Calculated properties

Calculations on vacancy-ordered double perovskite Rb2HfCl6 (Fm-3m) with DFT (r2SCAN) yield a formation energy per atom of -2.3 eV atom⁻¹.
Calculations on LaGa3 (C2/m) with PET-OMAD-S (machine-learned potential) yield a formation energy per atom of -0.6 eV atom⁻¹.
With DFT (PBEsol), we obtain for Sc5ZrN6 (C2/m, #12) a formation energy per atom of -2.1 eV atom⁻¹.
With WC, we obtain for Nb12AlSi5C6 (P-62m) (remark: doubtful: it includes the strain energy of another functional's geometry) a formation energy per atom of -0.6 eV atom⁻¹.
Calculations on Na4AgI5 (R-3m) with DFT (r2SCAN) yield a formation energy per atom of -1.4 eV atom⁻¹.
Calculations on Mn4Rh8AlSi3 (Pm-3m, #221) with DFT (PBEsol) yield a formation energy per atom of -0.6 eV atom⁻¹.
With PET-OMat-S (machine-learned potential), we obtain for SrCaAg (I4mm, #107) a formation energy per atom of -0.2 eV atom⁻¹.
With WC, we obtain for SrCa2Au3 (P4/mmm, #123) a formation energy per atom of -0.7 eV atom⁻¹.